DFT results

compound & space group & system & functional & remark & result \\
\hline
Tl₃ThBr₇ & Cm, monoclinic & 4f core orbital of thallium, reference: thallium, in space group 194 & DFT (r2SCAN) & - & binding energy from the valence band top 117.26 eV; binding energy shift -0.54 eV; initial state part of the shift -2.20 eV; screening part of the shift 1.65 eV \\
ScWN₃ & P2₁/m, monoclinic & - & DFT (r2SCAN) & - & strongest infrared line 633 cm-1; strongest infrared line's intensity 4221 km/mol; total infrared intensity 11114 km/mol; highest polar longitudinal frequency 977 cm-1 \\
spinel CuInSnS₄ & Imma, orthorhombic & - & DFT (r2SCAN) & - & nearest neighbours (Cu–S) 2.30 Å; nearest neighbours (Sn–S) 2.56 Å; nearest neighbours (In–S) 2.60 Å \\
MgZn2Se3 & Cc & - & DFT (r2SCAN) & signs depend on the cell's orientation & piezoelectric stress coefficient (e31) 0.05 C/m²; piezoelectric stress coefficient (e32) 0.06 C/m²; piezoelectric stress coefficient (e33) -0.11 C/m²; piezoelectric stress coefficient (e35) 0.00 C/m² \\
Sr₂Cu₂US₅ & C2/m, monoclinic & at 300 K & DFT (r2SCAN) & - & lattice thermal conductivity within one 100 nm grain (a) 0.97 W/(m K); lattice thermal conductivity within one 100 nm grain (b) 2.2 W/(m K); lattice thermal conductivity within one 100 nm grain (c) 0.99 W/(m K) \\
ZrGe2O6 & C2/c & - & DFT (r2SCAN) & - & highest phonon frequency 990 cm-1; highest longitudinal phonon frequency at gamma 990 cm-1; mean phonon frequency 406 cm-1; Debye temperature of the mean phonon frequency 779 K; widest phonon gap 79 cm-1; zero point energy 75.5 meV/atom \\
monoclinic lanthanum cobalt manganite & - & at 600 K & r2SCAN+U & - & cubic forces at classical thermal displacements percent of harmonic 20; four phonon percent of heat carrying phonons scattering 10; tunnelling percent of conductivity 26 \\
La₂CuS₄ & P2₁/c, monoclinic & at 300 K & DFT (r2SCAN) & - & frequency below which heat is carried (50%) 34 cm-1; frequency below which heat is carried (90%) 169 cm-1 \\